Calculated properties

HSE03+SOC run on hcp Sn [P63/mmc], (0001) surface, 10.6 Å film finished: vacuum work function = 4.17 eV; vs measured: Sn (phase not stated): work function = 4.42 eV (polycrystal, not well substantiated, contact potential difference)
GGA-PBEsol run on rhombohedral Au2CuZn4(0001) slab [R-3m], slab thickness = 20.4 Å (remark: doubtful) finished: vacuum work function = 4.30 eV
GGA-PBEsol run on tetragonal CrNi5Zn4(110) slab [P4/mmm], slab thickness = 5.5 Å (remark: doubtful: the cells may be in different spin or electronic states, so their differences needn't come from the stated change) finished: vacuum work function = 4.66 eV
GGA-PBEsol run on tetragonal CeFe2P2(100) slab [I4/mmm], slab thickness = 3.8 Å finished: vacuum work function = 4.55 eV